{"compound": "Nb2CrMn", "space_group": "P4/mmm", "method": "r2SCAN meta-GGA", "⟨V_Bader⟩(Nb) [Å^3]": 15.0, "⟨V_Bader⟩(Cr) [Å^3]": 13.7, "⟨V_Bader⟩(Mn) [Å^3]": 14.5}
{"compound": "Ra3TiO5", "space_group": "I4/mcm", "method": "r2SCAN meta-GGA", "⟨V_Bader⟩(Ra) [Å^3]": 27.1, "⟨V_Bader⟩(Ti) [Å^3]": 8.1, "⟨V_Bader⟩(O) [Å^3]": 16.5}
{"compound": "Ni2Pt3Ga3", "space_group": "P63/mcm", "method": "r2SCAN meta-GGA", "⟨V_Bader⟩(Ni) [Å^3]": 11.4, "⟨V_Bader⟩(Pt) [Å^3]": 18.2, "⟨V_Bader⟩(Ga) [Å^3]": 10.5}
{"compound": "SrCa6O(PO4)4", "space_group": "R-3m", "method": "r2SCAN meta-GGA", "⟨V_Bader⟩(Sr) [Å^3]": 18.7, "⟨V_Bader⟩(Ca) [Å^3]": 11.5, "⟨V_Bader⟩(P) [Å^3]": 2.8, "⟨V_Bader⟩(O) [Å^3]": 15.3}
{"compound": "SrGa2Te4", "space_group": "I422", "method": "r2SCAN+rVV10", "⟨V_Bader⟩(Sr) [Å^3]": 21.3, "⟨V_Bader⟩(Ga) [Å^3]": 16.5, "⟨V_Bader⟩(Te) [Å^3]": 42.7}
{"compound": "KCa2AtO6", "space_group": "R3", "method": "r2SCAN meta-GGA", "⟨V_Bader⟩(K) [Å^3]": 18.6, "⟨V_Bader⟩(Ca) [Å^3]": 12.7, "⟨V_Bader⟩(At) [Å^3]": 11.6, "⟨V_Bader⟩(O) [Å^3]": 17.0}
{"compound": "Ca2Zn3Al5", "space_group": "P-4m2", "method": "r2SCAN meta-GGA", "⟨V_Bader⟩(Ca) [Å^3]": 14.5, "⟨V_Bader⟩(Zn) [Å^3]": 22.7, "⟨V_Bader⟩(Al) [Å^3]": 19.8}
{"compound": "RbNa4Ag3F12", "space_group": "Im-3", "method": "r2SCAN meta-GGA", "⟨V_Bader⟩(Rb) [Å^3]": 23.9, "⟨V_Bader⟩(Na) [Å^3]": 7.7, "⟨V_Bader⟩(Ag) [Å^3]": 16.4, "⟨V_Bader⟩(F) [Å^3]": 15.0}